First-principles data

At the r2SCAN meta-GGA level, K2C3O5N4 (No. 14) shows a hole eff. mass (3° from a) of 1.6 m_e, a b-axis hole mass m_h,b of 23 m_e and a hole effective mass at 3° from the normal to the ab plane of 34 m_e.
At the r2SCAN meta-GGA level, Ni2Ta11Se8 (Pnnm) shows a 3d-projected electron count per Ni site in the occupied bands of 8.6, a nickel 3d band centre (filled states only, Fermi level at zero) of -2.90 eV, a 5d-projected electron count per Ta site in the occupied bands of 4.1, a tantalum 5d band centre (filled states only, Fermi level at zero) of -2.67 eV, a 4p-projected electron count per Se site in the occupied bands of 4.3 and a selenium 4p band centre (filled states only, Fermi level at zero) of -4.30 eV.
According to r2SCAN+U, NpZn2KCl8 (No. 148) has a magnetic polarization J of 0.14 T.
According to r2SCAN meta-GGA, Ca2Zn5Sn (Cmcm) has a mean Bader atomic volume of calcium of 14.5 Å³, a mean Bader atomic volume of zinc of 19.6 Å³ and a mean Bader atomic volume of tin of 36.4 Å³.